Simulation summary

Q: What does LDA give for Cs$_2$Te$_3$ [Cmc2$_1$, #36]?
A: The electron effective mass is 0.60 m_e.

Q: What does r²SCAN give for ordered Hf$_{0.5}$Zr$_{0.5}$SiO$_4$ [P2, #3]?
A: The electron effective mass is 0.98 m_e.

Task: estimate the GLLB-SC result for ordered TlCl$_{0.5}$I$_{0.5}$ [Amm2, #38].
Answer: electron effective mass 0.38 m_e

Q: What does r²SCAN give for ordered AlP$_{0.2}$As$_{0.8}$ [R3m, #160]?
A: The electron effective mass is 0.32 m_e.